With harmonic transition-state theory on r²SCAN+rVV10//rev-vdW-DF2, we obtain for the reaction COOH* → COH* + O* on Mo(111) (remark: the same calculation in rev-vdW-DF2 missed its lab check on barriers) a log10 kf(200 °C) in s⁻¹ of 2.8, a log10 kf(300 °C) in s⁻¹ of 4.6, a log10 kf(400 °C) in s⁻¹ of 5.8 and a log10 of the reverse rate constant in s⁻¹ at 300 °C, per site at unit coverages of -1.6. Calculations on the reaction Ru(EtCp)(dmpd)* → Ru(dmpd)* + (EtCp)* on Ru(0001) precovered with 1.3 (EtCp) per nm² (1.59 nm² cell, dmpd: 2,4-dimethylpentadienyl) with harmonic transition-state theory on r²SCAN+rVV10//rev-vdW-DF2 (remark: the same calculation in rev-vdW-DF2 missed its lab check on clean surfaces' barriers; DFT didn't follow the whole path; the saddle is mainly another motion than the bond's breaking; may be too fast, as any rise to the separated fragments isn't counted) yield a log10 kf(200 °C) in s⁻¹ of 0.7, a log10 kf(300 °C) in s⁻¹ of 2.8 and a log10 kf(400 °C) in s⁻¹ of 4.3. Calculations on the fragmentation of surface-bound RhCl(CO)2 into surface-bound RhCl(CO) and CO on the (111) face of rhodium initially covered by 7.9 CO/nm² (periodic surface cell of 1.01 square nanometres) with harmonic transition-state theory on r²SCAN+rVV10//rev-vdW-DF2 (remark: the same calculation in rev-vdW-DF2 missed its lab check on clean surfaces' barriers; an adsorbed state may be short-lived; the slab's lower magnetic state isn't used; may be too fast, as any rise to the separated fragments isn't counted) yield a log10 kf(200 °C) in s⁻¹ of 9.2, a log10 kf(300 °C) in s⁻¹ of 9.8 and a log10 kf(400 °C) in s⁻¹ of 10.2. With harmonic transition-state theory on optB88-vdW//rev-vdW-DF2, we obtain for decomposition of adsorbed CHNH2 to adsorbed NH2 and adsorbed CH on the Ir(111) surface (remark: the same calculation in rev-vdW-DF2 missed its lab check on barriers) a log10 kf(200 °C) in s⁻¹ of 3.7, a log10 kf(300 °C) in s⁻¹ of 5.5, a log10 kf(400 °C) in s⁻¹ of 6.8 and a log10 of the reverse rate constant in s⁻¹ at 300 °C, per site at unit coverages of 2.4.